DFT results

DFT (PBEsol) run on EuRhSi3 (space group I4mm), (100) surface, 4.2 Å film finished: density of states within about 0.2 eV of the Fermi level = 1.198 states/eV per atom, spin polarisation near the Fermi level = 64.91 %, largest spin moment on one atom = 6.718 μB